MACE-MPA-0 (machine-learned potential) run on YGe3(110) slab (Cmcm), t_film = 3.9 Å finished: surface energy γ = 1.0 J/m2
MACE-MPA-0 (machine-learned potential) run on YRuCo2Ga4 (R-3m), (10-10) surface, 3.5 Å film finished: surface energy γ = 1.4 J/m2
DFT-PBEsol run on K2PbSSe(010) slab (P2_1/m), t_film = 4.3 Å finished: surface energy γ = 0.2 J/m2
hybrid DFT (HSE06) run on NiAs-type IrSb(11-20) slab, t_film = 10.0 Å (remark: doubtful: it includes the strain energy of another functional's geometry) finished: surface energy γ = 1.2 J/m2
optB88-vdW run on ZrTaIr2 (P4/mmm), (110) surface, 10.5 Å film (remark: doubtful: it includes the strain energy of another functional's geometry) finished: surface energy γ = 2.6 J/m2
DFT (r2SCAN) run on FeRhCoGa(110) slab (F-43m), t_film = 4.1 Å finished: surface energy γ = 2.1 J/m2
DFT (r2SCAN) run on Mg5La2Y(110) slab (I4/mmm), t_film = 10.3 Å finished: surface energy γ = 0.9 J/m2
DFT (r2SCAN) run on Hf2ZrO(110) slab (Pnna), t_film = 9.4 Å finished: surface energy γ = 2.2 J/m2
DFT (r2SCAN) run on Pd7Au5(100) slab (C2/m), t_film = 6.4 Å finished: surface energy γ = 1.4 J/m2
r²SCAN+SOC run on HfAs(110) slab (Cmcm), t_film = 10.0 Å (remark: doubtful: it includes the strain energy of another functional's geometry) finished: surface energy γ = 1.6 J/m2
DFT-PBEsol run on MnPt3(0001) slab (P6_3/mmc), t_film = 6.7 Å finished: surface energy γ = 1.9 J/m2
DFT (LDA) run on pyrite-type GeN2(001) slab, t_film = 11.7 Å (remark: doubtful: it includes the strain energy of another functional's geometry) finished: surface energy γ = 2.1 J/m2
DFT-PBEsol run on YAuCuIn(110) slab (F-43m), t_film = 9.5 Å finished: surface energy γ = 1.2 J/m2
MACE-MPA-0 (machine-learned potential) run on AuCu(110) slab (Pm-3m), t_film = 4.3 Å finished: surface energy γ = 0.9 J/m2
DFT-PBEsol run on HfTi2V2N5(110) slab (I4/mmm), t_film = 8.5 Å finished: surface energy γ = 1.3 J/m2
DFT (r2SCAN) run on HfTi2N (Cmmm), (100) surface, 11.4 Å film finished: surface energy γ = 2.1 J/m2
DFT (r2SCAN) run on LaPdCuSn2(010) slab (P2_1/m), t_film = 13.4 Å finished: surface energy γ = 1.1 J/m2
HISS run on BaY3Ru(001) slab (Pmma), t_film = 13.3 Å (remark: doubtful: it includes the strain energy of another functional's geometry) finished: surface energy γ = 0.6 J/m2
DFT-PBEsol run on Pb3SeTe2 (Immm), (001) surface, 13.4 Å film finished: surface energy γ = 0.4 J/m2
DFT (r2SCAN) run on K4BeP2(11-20) slab (R-3m), t_film = 13.8 Å finished: surface energy γ = 0.4 J/m2
DFT (LDA) run on Zr8N2O(010) slab (C2/m), t_film = 7.6 Å (remark: doubtful: it includes the strain energy of another functional's geometry) finished: surface energy γ = 2.4 J/m2
optB88-vdW run on Ag8Cu(001) slab (P-1), t_film = 12.2 Å (remark: doubtful: it includes the strain energy of another functional's geometry) finished: surface energy γ = 1.2 J/m2
MS0 run on CaPtAl4(110) slab (Cmcm), t_film = 8.1 Å (remark: doubtful: it includes the strain energy of another functional's geometry) finished: surface energy γ = 1.3 J/m2
AM05 run on HfNbTi2O8 (Cmmm), (100) surface, 9.9 Å film (remark: doubtful: it includes the strain energy of another functional's geometry) finished: surface energy γ = 1.0 J/m2
DFT (r2SCAN) run on Nb4B2SnGe(11-20) slab (P-6m2), t_film = 4.9 Å finished: surface energy γ = 2.5 J/m2
hybrid DFT (HSE06) run on Pt4GaSn(101) slab (P4/mmm), t_film = 6.8 Å (remark: doubtful: it includes the strain energy of another functional's geometry) finished: surface energy γ = 0.9 J/m2
DFT-PBEsol run on RbAgF2(10-10) slab (R-3m), t_film = 3.5 Å finished: surface energy γ = 0.2 J/m2
hybrid DFT (HSE06) run on CrPd4(001) slab (I4/m), t_film = 7.7 Å (remark: not the ground state; doubtful: it includes the strain energy of another functional's geometry) finished: surface energy γ = 1.4 J/m2
PET-OMat-S (machine-learned potential) run on TlAsTe2(11-20) slab (R3m), t_film = 8.3 Å finished: surface energy γ = 0.1 J/m2
MACE-MPA-0 (machine-learned potential) run on Ti2Ni2Sn (P42/mnm), (100) surface, 6.7 Å film finished: surface energy γ = 1.7 J/m2
DFT (r2SCAN) run on CaRuCoSi2 (I-4m2), (100) surface, 6.0 Å film finished: surface energy γ = 2.0 J/m2
HSE12s run on Mg2LaY2(001) slab (Cmcm), t_film = 8.2 Å (remark: doubtful: it includes the strain energy of another functional's geometry) finished: surface energy γ = 0.9 J/m2